Simulation summary

Calculations on Lu₃O₄F (space group C2) with r2SCAN yield a formation energy of -3.84 eV/atom. With r2SCAN, we obtain for SrCu₉Au₄ (space group I4/mcm) a plasma energy ħω_p (r2SCAN) of 4.95 eV, a ρ(300 K) for 8 nm × 8 nm wire from r2SCAN of 26.1 μΩ-cm, a Ziman resistivity ρe-ph at T = 77 K (r²SCAN) of 1.91 μΩ-cm, a Drude mean free time of electrons at 300 K from the r2SCAN functional of 20.3 fs, a temperature coefficient of the phonon-limited resistivity at 300 K in r2SCAN of 0.349 % per K and a ρ_max/ρ_min over crystal directions in r2SCAN of 1.30. With r²SCAN+U, we obtain for TlCuO (space group C2/c) a calculated hydrostatic deformation potential of the lowest direct gap (dE_g^dir/dlnV) of -0.84 eV. With Boltzmann equation in r²SCAN+U, we obtain for Ag2Ni3Mn3FePt(AsO4)2(PO4)4 (space group C2) (temperature: 300) a mean fractional phonon linewidth ⟨Γ/ω⟩ at T = 300 K from r²SCAN+U of 3.3 % and a wave-like tunneling fraction of the lattice thermal conductivity at 300 K from the Boltzmann transport equation with r2SCAN+U of 41.43 %. Calculations on Zr₂Co₂SnTe (space group R3m) with HSE06 yield a calculated direct band gap of 1.40 eV. With r²SCAN+U, we obtain for MgMn₅O₇F (space group R3m) a highest Γ-point phonon frequency without LO–TO splitting of 604 cm-1, a relative contribution of the strongest band to the total infrared intensity of 28 %, a band strength A of the most intense infrared absorption of 2366 km/mol per formula unit, a total IR intensity per unit volume of 52.81 km/mol per Å³ and a strongest IR peak wavenumber of 501 cm-1. Calculations on Zr2TaNb6Pb (space group P4/mmm) with PBEsol yield a bulk elastic modulus of 137 GPa. With r2SCAN, we obtain for the NiCu₄Al₅(511̄) surface (space group C2/m) (spin-paired calculation) a vacuum work function of 4.67 eV. Calculations on chalcopyrite AgInTe₂ (temperature: 300) with r²SCAN+rVV10 yield a phonon thermal conductivity along the c axis at 300 K from r2SCAN Boltzmann transport calculations of 1.69 W m⁻¹ K⁻¹. As measured, AgInTe2 (I-42d) has a thermal conductivity of 1.5 W/(m K) (chalcopyrite). With r2SCAN, we obtain for ordered Cd₀.₂₅Zn₀.₇₅S (space group P4̄3m) a high-frequency dielectric constant of 5.46, a lowest zone-centre optical mode frequency of 71 cm-1 and a maximum zone-center phonon frequency with LO-TO splitting of 329 cm-1. Calculations on W₃O₈ (space group Pbam) with r2SCAN yield a variation of reflectance R with polarisation at 555 nm of 71 points. With r2SCAN, we obtain for the NbNi(331) surface (space group Fd3̄m) (spin-paired calculation) a surface energy γ of 2.60 J/m^2. With r2SCAN, we obtain for the DyTaN₂(102) surface (space group Pnma) a vacuum work function of 2.55 eV. Calculations on CsRb₃Ir₄Ta₄O₂₄ (space group P312) with r2SCAN yield a formation energy of -1.81 eV/atom. With r2SCAN, we obtain for Mg₄SnAs₂Se₃ (space group I4̄m2) (temperature: 300) a lattice contribution to the thermal conductivity at 300 K, maximized over direction (Boltzmann equation, r2SCAN functional) of 16.21 W m⁻¹ K⁻¹, a directionally averaged lattice thermal conductivity κl at 300 K for a monoisotopic composition (Peierls–Boltzmann equation, r2SCAN) of 14.50 W m⁻¹ K⁻¹, a 4-phonon to total scattering rate ratio for heat-carrying modes (phonon BTE, r2SCAN, 300 K) of 13.8 %, a phonon mean free path at which the normalized cumulative κL reaches 0.5 (BTE with r2SCAN, T = 300 K) of 82.0 nm, an aa component of the lattice thermal conductivity tensor at 300 K (BTE with r2SCAN force constants) of 16.21 W m⁻¹ K⁻¹ and a κph(300 K) parallel to b from the Peierls–Boltzmann equation at the r²SCAN level of 16.21 W m⁻¹ K⁻¹. Calculations on C₁₆H₂₀B₂N₂ (space group P1̄) with r²SCAN+D4 yield a formation energy of 0.00 eV/atom. With r2SCAN, we obtain for Nb2MoB6 (space group R-3m) a theoretical density of 7.05 g/cm3, a signed distance to the hull of all other phases (positive above) of 77 meV per atom, a cohesive energy (E_coh) of 6.77 eV/atom and an electronic density of states at the Fermi level N(EF) of 0.40 per eV per atom. Calculations on Ca₃Pd₃Al (space group Cmcm) (spin-orbit: if heavy) with r2SCAN yield a line resistivity at 8 nm linewidth and 300 K (square cross-section, r2SCAN with any spin-orbit coupling correction) of 22.7 μΩ-cm. With AMSET without the carriers' screening of phonons (r²SCAN's bands fitted to HSE06's, with spin-orbit coupling), we obtain for L21 Ru₂TiSi a polar optical phonon (POP) fraction of intrinsic hole scattering at 900 K of 97 %, a p-type power factor anisotropy at 900 K (AMSET, best-axis peak over worst-axis value at the same doping) of 1.0, a p-type PF_max (AMSET, best axis, 900 K) of 54.0 μW/(cm K²), an AMSET electrical conductivity at 900 K for a hole concentration of 10¹⁹ cm⁻³ of 162 S/cm and a hole mobility at p = 10¹⁹ cm⁻³ and 900 K (AMSET) of 100 cm2/V·s. Calculations on Y₂Fe₁₅Ga₂ (space group R3̄m) with r2SCAN yield a magnetization M of 1.97 μ_B/atom. With r2SCAN, we obtain for Ga4Ge3SiO8N4 (space group P2) an atomic volume of 10.1 Å3/atom. Calculations on CsFe3Te3 (space group P-3) with r²SCAN+rVV10 yield a theoretical density of 5.85 g/cm3, a signed distance to the hull of all other phases (positive above) of 71 meV per atom and a cohesive energy (E_coh) of 3.67 eV/atom. Calculations on Ti2Fe2Ir2ZnSi (space group P-4m2) with r²SCAN, harmonic yield a maximum phonon frequency (r2SCAN) of 412 cm-1, a softest cell-doubling zone-boundary phonon in r2SCAN (imaginary frequencies given as negative) of 87 cm-1, a ratio of upper to lower edge energy of the lowest-energy phonon gap with the r2SCAN meta-GGA (taken as 1 if gapless) of 1, an RMS displacement of Zn along one axis at 0 K (r2SCAN) of 0.0373 Å, an average vibrational frequency of Zn (r2SCAN) of 202 cm-1 and a r²SCAN average force constant of zinc of 166 N/m. With HSE06, we obtain for CsAg₃Hg₂SnAs₄Se₁₂ (space group C2) a calculated band gap of 1.78 eV.